compound & symmetry & system & method & remark & result \\
\hline
YAsTe & Pnma & 300 K & r2SCAN+rVV10 & - & lattice thermal conductivity κ_L 5.6 W m-1 K-1; isotopically pure κ_ph 5.7 W m-1 K-1; κ_L at 100 nm grain size 3.9 W m-1 K-1; lattice thermal diffusivity 3.5 mm²/s; constant-volume heat capacity 1.59 MJ/(m³ K); anharmonic linewidth/frequency (heat-capacity-weighted, %) 0.74 \\
RhTaO4 & I41md & - & r²SCAN & - & E_f -2.18 eV per atom \\
Cu3VTe2S2 & Cmm2 & free holes & r2SCAN+SOC & The undoped crystal's own electrons and holes change the coefficient by 10 μV/K or more up to 10¹⁸ per cm³ at 600 K and up to 10¹⁹ at 900 K, and the second set's often at heavier doping and lower temperature too. Those values hang on the gap, and on giving electrons and holes the same relaxation time. r2SCAN usually makes a gap too narrow & absolute Seebeck coefficient S(T = 300 K) at doping level N = 1e+18 cm⁻³ 406 μV/K; absolute Seebeck coefficient S(T = 300 K) at doping level N = 1e+19 cm⁻³ 216 μV/K; absolute Seebeck coefficient S(T = 300 K) at doping level N = 1e+20 cm⁻³ 82 μV/K; absolute Seebeck coefficient S(T = 300 K) at doping level N = 1e+21 cm⁻³ 44 μV/K \\
MoMn2P12 & C2/c & - & r²SCAN & - & static k value 26.1 \\
Sr3Au2 & R-3 & - & r²SCAN & - & avg. on-site spring constant k of Sr 47 N/m; avg. on-site spring constant k of Au 36 N/m \\
cubic perovskite rubidium lead fluoride & Pm-3m & n-type conduction & r2SCAN+SOC & - & absolute Seebeck coefficient S(T = 600 K) at doping level N = 1e+18 cm⁻³ -476 μV/K; absolute Seebeck coefficient S(T = 600 K) at doping level N = 1e+19 cm⁻³ -281 μV/K; absolute Seebeck coefficient S(T = 600 K) at doping level N = 1e+20 cm⁻³ -116 μV/K \\
Ba2La2CoTe2O12 & R-3 & at 600 K & r2SCAN+U & - & intragrain lattice thermal conductivity along a for a grain size of 100 nm 1.4 W m-1 K-1; b-axis κ_ph within one 100 nm crystallite 1.4 W m-1 K-1; κ_L ∥ c (within one 100 nm grain) 1.1 W m-1 K-1 \\
ordered Hg0.75Cd0.25Te & Pmn21 & free holes & r2SCAN+SOC & The undoped crystal's own electrons and holes change the coefficient by 10 μV/K or more up to 10¹⁹ per cm³ at 300 K, up to 10¹⁹ at 600 K and up to 10²⁰ at 900 K, and the second set's often at heavier doping and lower temperature too. Those values, of which some even have their sign reversed, hang on the gap, and on giving electrons and holes the same relaxation time. r2SCAN can close a real gap & largest ratio of power factor to scattering time at 300 K 3.6 ×10¹⁰ W/(m K² s); largest ratio of power factor to scattering time at 600 K 11 ×10¹⁰ W/(m K² s); largest ratio of power factor to scattering time at 900 K 19 ×10¹⁰ W/(m K² s) \\
potassium beryllium oxalate & Pnma & - & r²SCAN & - & square root of the per-axis mean-square displacement (MSD) of K at 298 K 0.140 Å; square root of the per-axis mean-square displacement (MSD) of Be at 298 K 0.124 Å; square root of the per-axis mean-square displacement (MSD) of C at 298 K 0.125 Å; square root of the per-axis mean-square displacement (MSD) of O at 298 K 0.146 Å \\
Ba3CaMo2O9 & C2 & - & r2SCAN+U & - & square root of the a-axis mean-square displacement of Mo at 298 K 0.058 Å; rms displacement of Mo along the b axis at 298 K 0.058 Å; root-mean-square displacement of molybdenum along the c axis at 298 K 0.058 Å; square root of the a-axis mean-square displacement of O at 298 K 0.102 Å; rms displacement of O along the b axis at 298 K 0.104 Å; root-mean-square displacement of oxygen along the c axis at 298 K 0.101 Å \\
ordered Mg0.5Zn0.5Te & Pmc21 & - & r2SCAN+rVV10 and r2SCAN & - & elastic tensor component C11 69.1 GPa; elastic tensor component C12 34.2 GPa; elastic tensor component C13 27.0 GPa; elastic tensor component C22 69.8 GPa; elastic tensor component C23 29.9 GPa; elastic tensor component C33 80.4 GPa \\
shandite Co3InSnS2 & - & free holes & HSE06+SOC & - & largest ratio of power factor to scattering time at 300 K 11 ×10¹⁰ W/(m K² s); largest ratio of power factor to scattering time at 600 K 34 ×10¹⁰ W/(m K² s); largest ratio of power factor to scattering time at 900 K 62 ×10¹⁰ W/(m K² s) \\
Tl3V5O14 & P31m & holes & r2SCAN+SOC & - & absolute Seebeck coefficient S(T = 900 K) at doping level N = 1e+18 cm⁻³ 774 μV/K; absolute Seebeck coefficient S(T = 900 K) at doping level N = 1e+19 cm⁻³ 575 μV/K; absolute Seebeck coefficient S(T = 900 K) at doping level N = 1e+20 cm⁻³ 376 μV/K; absolute Seebeck coefficient S(T = 900 K) at doping level N = 1e+21 cm⁻³ 175 μV/K \\
FeRuO4 & P21/c & 300 K & r2SCAN+U & - & κ_L,a 16 W m-1 K-1; b-axis lattice thermal conductivity 15 W m-1 K-1; lattice thermal conductivity κ_l in the c direction 17 W m-1 K-1 \\
K2LiVO4 & C2/m & n-type conduction & r2SCAN+SOC & The electrons are so heavy that they may hop rather than move in bands, which the calculation assumes & absolute Seebeck coefficient S(T = 900 K) at doping level N = 1e+18 cm⁻³ -863 μV/K; absolute Seebeck coefficient S(T = 900 K) at doping level N = 1e+19 cm⁻³ -664 μV/K; absolute Seebeck coefficient S(T = 900 K) at doping level N = 1e+20 cm⁻³ -466 μV/K; absolute Seebeck coefficient S(T = 900 K) at doping level N = 1e+21 cm⁻³ -267 μV/K \\
CaZnOSe & P63mc & - & r²SCAN & - & mean phonon frequency ⟨ω⟩ for Ca atoms 190 cm⁻¹; mean phonon frequency ⟨ω⟩ for Zn atoms 162 cm⁻¹; mean phonon frequency ⟨ω⟩ for O atoms 378 cm⁻¹; mean phonon frequency ⟨ω⟩ for Se atoms 150 cm⁻¹ \\
lambda-praseodymium borate & - & - & HSE06 & - & high-frequency dielectric constant ε_∞ 3.39; refractive index 1.84; refractive index anisotropy (Δn) 0.095; normal-incidence reflectance below the band gap 0.088; electronic contribution to the polarizability 6.37 Å³ per formula unit \\
DyMoB4 & Pbam & - & r2SCAN+SOC & The undoped crystal's own electrons and holes change the coefficient by 10 μV/K or more up to 10¹⁸ per cm³ at 300 K, up to 10¹⁹ at 600 K and up to 10²⁰ at 900 K, and the second set's often at heavier doping and lower temperature too. Those values, of which some even have their sign reversed, hang on the gap, and on giving electrons and holes the same relaxation time. r2SCAN usually makes a gap too narrow. In the DFT code and without spin-orbit coupling, HSE06 gives these bands a gap of 0.49 eV & σ_a/τ (undoped, 300 K) 0.017 ×10¹⁸ per Ω m s; σ_a/τ (undoped, 600 K) 0.78 ×10¹⁸ per Ω m s; σ_a/τ (undoped, 900 K) 3.4 ×10¹⁸ per Ω m s; undoped electrical conductivity over relaxation time along the b axis at 300 K 0.0067 ×10¹⁸ per Ω m s; undoped electrical conductivity over relaxation time along the b axis at 600 K 0.38 ×10¹⁸ per Ω m s; undoped electrical conductivity over relaxation time along the b axis at 900 K 1.9 ×10¹⁸ per Ω m s \\
CaFeV(P2O7)2 & P1 & - & r2SCAN+U and HSE06 & - & high-frequency dielectric constant ε_∞ 2.90; lattice contribution to the static dielectric constant 5.27; refractive index 1.70; refractive index anisotropy (Δn) 0.062; normal-incidence reflectance below the band gap 0.067; electronic contribution to the polarizability 24.3 Å³ per formula unit \\
Sr2LaInTe4 & P2/m & - & r2SCAN and r2SCAN+rVV10 & - & high-frequency dielectric constant ε_∞ 7.67; lattice contribution to the static dielectric constant 8.19; refractive index 2.77; refractive index anisotropy (Δn) 0.213; normal-incidence reflectance below the band gap 0.220; electronic contribution to the polarizability 48.1 Å³ per formula unit \\
epsilon-Ag2V4O11 & C2/m & holes & HSE06+SOC & - & absolute Seebeck coefficient S(T = 300 K) at doping level N = 1e+18 cm⁻³ 681 μV/K; absolute Seebeck coefficient S(T = 300 K) at doping level N = 1e+19 cm⁻³ 483 μV/K; absolute Seebeck coefficient S(T = 300 K) at doping level N = 1e+20 cm⁻³ 284 μV/K; absolute Seebeck coefficient S(T = 300 K) at doping level N = 1e+21 cm⁻³ 92 μV/K \\
Na2Sb4O7 & C2/c & - & r²SCAN & - & avg. on-site spring constant k of Na 56 N/m; avg. on-site spring constant k of Sb 315 N/m; avg. on-site spring constant k of O 191 N/m \\
rhombohedral germanium telluride & - & n-type conduction & r2SCAN+SOC & The undoped crystal's own electrons and holes change the coefficient by 10 μV/K or more up to 10¹⁸ per cm³ at 600 K and up to 10¹⁹ at 900 K, and the second set's often at heavier doping and lower temperature too. Those values hang on the gap, and on giving electrons and holes the same relaxation time. r2SCAN usually makes a gap too narrow. HSE06 gives these bands a gap of 0.61 eV & absolute Seebeck coefficient S(T = 600 K) at doping level N = 1e+18 cm⁻³ -288 μV/K; absolute Seebeck coefficient S(T = 600 K) at doping level N = 1e+19 cm⁻³ -357 μV/K; absolute Seebeck coefficient S(T = 600 K) at doping level N = 1e+20 cm⁻³ -210 μV/K; absolute Seebeck coefficient S(T = 600 K) at doping level N = 1e+21 cm⁻³ -131 μV/K \\
orthorhombic calcium hafnate & - & n-type conduction & HSE06+SOC & - & absolute Seebeck coefficient S(T = 900 K) at doping level N = 1e+18 cm⁻³ -697 μV/K; absolute Seebeck coefficient S(T = 900 K) at doping level N = 1e+19 cm⁻³ -500 μV/K; absolute Seebeck coefficient S(T = 900 K) at doping level N = 1e+20 cm⁻³ -309 μV/K; absolute Seebeck coefficient S(T = 900 K) at doping level N = 1e+21 cm⁻³ -153 μV/K \\